[r2SCAN meta-GGA] SrCaZnGeS5 in No. 29: calculated smallest direct band-gap energy Eg,dir = 2.53 eV
[r2SCAN+rVV10] ScVTe2 in No. 164: max. atomic moment = 2.47 μ_B, saturation magnetization = 0.30 T, absolute value of the spin polarization at EF = 32 %, ferromagnetic stabilization energy relative to the lowest competing magnetic order = 19 meV per magnetic atom
[r2SCAN+rVV10] NdTh2Sb3Te (20-1) in No. 9 (remark: may be polar): surface energy σ = 1.05 J m-2
[r2SCAN meta-GGA] Li4CoFeS4 in No. 8: mean atomic volume = 16.1 Å³ per atom